Computed values

Na$_{2}$LiVBr$_{6}$ [R3] by r2SCAN+U+rVV10 → electron effective mass in the ab plane 5.3 mₑ, electron effective mass along c 5.5 mₑ
AcCrMoO$_{6}$ [P312] by r2SCAN+U → electron effective mass in the ab plane 3.4 mₑ, electron effective mass along c 1.7 mₑ
Rb$_{3}$H$_{2}$(BH$_{4}$) [Cmc2$_{1}$] by r2SCAN → electron effective mass along a 0.98 mₑ, electron effective mass along c 1.0 mₑ, b-axis electron effective mass 3.1 mₑ
Ca2FeSbO6 [I4/m] by r2SCAN+U → electron effective mass in the ab plane 1.4 mₑ, electron effective mass along c 3.8 mₑ
Na2PbZnF8 [Cmmm] by r2SCAN → electron effective mass along a 0.81 mₑ, electron effective mass along c 1.2 mₑ, b-axis electron effective mass 1.4 mₑ
C2H5N3OS [P21/c] by r2SCAN+rVV10 → b-axis electron effective mass 2.4 mₑ, m$_{e}$* at 19° from c 3.4 mₑ, electron effective mass at 19° from the normal to the bc plane 9.3 mₑ
KTb(SeO$_{4}$)$_{2}$ [P$\bar{3}$] by r2SCAN → electron effective mass in the ab plane 0.58 mₑ, electron effective mass along c 0.68 mₑ
C$_{15}$H$_{10}$N$_{4}$O$_{2}$ [P$\bar{1}$] by r2SCAN+rVV10 → electron effective mass along a direction 5° from [1$\bar{1}$0] 3.4 mₑ, electron effective mass along a direction 15° from [110] 38 mₑ
Ba$_{3}$Sr$_{2}$CaO$_{6}$ [C2/m] by r2SCAN → electron effective mass along a direction 3° from [100] 0.52 mₑ, b-axis electron effective mass 0.53 mₑ, conduction-band effective mass at 3° from the normal to the (001) plane 0.59 mₑ
KNpF$_{8}$ [P4/nmm] by r2SCAN → electron effective mass along c 20 mₑ
NH$_{4}$PbI$_{3}$ [Pnma] by r2SCAN+rVV10 → b-axis electron effective mass 0.22 mₑ, electron effective mass along a 0.75 mₑ, electron effective mass along c 15 mₑ
KHfS$_{3}$ [C2/c] by r2SCAN+rVV10 → electron effective mass along c 0.57 mₑ, electron effective mass perpendicular to the bc plane 2.8 mₑ, b-axis electron effective mass 3.0 mₑ
Na2DyTmTe4 [P2/m] by r2SCAN+rVV10 → electron effective mass along a direction 3° from [100] 0.40 mₑ, b-axis electron effective mass 0.41 mₑ, conduction-band effective mass at 3° from the normal to the (001) plane 0.66 mₑ
C14H15N3S [P-1] by r2SCAN+rVV10 → effective mass of electrons (18° from the normal to the a–c plane) 1.3 mₑ, electron effective mass along a direction 12° from [1$\bar{1}$1] 1.8 mₑ, electron effective mass along a direction 11° from [10$\bar{1}$] 5.0 mₑ
NbTaCoO6 [P42nm] by r2SCAN+U → electron effective mass in the ab plane 5.0 mₑ, electron effective mass along c 1.1 mₑ
MoSeS [P$\bar{3}$m1] by r2SCAN+rVV10 → electron effective mass in the ab plane 0.79 mₑ, electron effective mass along c 0.72 mₑ